1. ZrPtS2Se2, sheet, -0.75% biaxial strain in its plane: PBEsol conduction-band effective mass 0.41 m_0